Calculations on a Si atom (bonded to 3 Si at 2.30 to 2.41 Å; 0.0 Å from the defect's centre; 1.0 Å into the Si from the interface) at a Si dangling bond (backed by three Si, a centre of the Pb family) (charge -1; 1.0 Å into the Si from the interface) in a stack of (001) silicon with a nitrided SiO₂ dielectric with r2SCAN ΔSCF on HSE06 geometries (remark: atoms' shifts narrowly missed their lab check; one small model of the interface; the frozen core made Si's shifts 12% too large in test molecules) yield a change in the same atom's Si 2p binding energy on introducing the defect of -1.55 eV.